Calculated properties

formula & space group & case & method & remark & result \\
\hline
ZrAgZn2 & Fm-3m & (110) surface, 9.0 Å film & r²SCAN+SOC & - & surface energy γ 1.39 J/m² \\
triclinic Pt3Ag2Cu2 & P-1, no. 2 & - & DFT-HSE06 & - & V/N 15.0 Å³/atom \\
monoclinic Ag2In6Sn & Cm, no. 8 & neutral C_i center, relative to the pure elements, supercell of 27 atoms & DFT-HSE06 & doubtful: it includes the strain energy of another functional's geometry & formation energy 3.06 eV \\
AcZnAsO & P4/nmm & (101) surface, 7.6 Å film & DFT-HSE06 & - & electron affinity (EA) 2.86 eV \\
tetragonal Be2SeTe & I-42d, no. 122 & - & DFT-HSE06 & - & calculated VBM–CBM gap 2.97 eV \\
Zr3Mo3N4 & R32 & neutral N interstitial, 40-atom cell & DFT-PBEsol & - & DOS within ~0.4 eV of E_F 0.491 states/eV per atom \\
(110)-oriented tetragonal VWSn surface & I4/mmm, no. 139 & slab thickness = 6.7 Å & DFT-HSE06 & doubtful & magnetic moment 0.56 μ_B/atom \\
orthorhombic CaHfO3 & Imma, no. 74 & neutral V_Ca center, relative to the pure elements, supercell of 30 atoms & DFT-HSE06 & doubtful: it includes the strain energy of another functional's geometry & formation energy 9.96 eV \\